Within r2SCAN+rVV10, a lone Hf ad-atom on Al(111) is found to have a distance to the closest Al atom at the energetically most favorable site of 2.46 Å, a height above the topmost atom of the clean surface at the most stable adsorption site of 1.72 Å and an adatom spin moment magnitude (Hirshfeld) at the preferred adsorption site of 0.00 μ_B.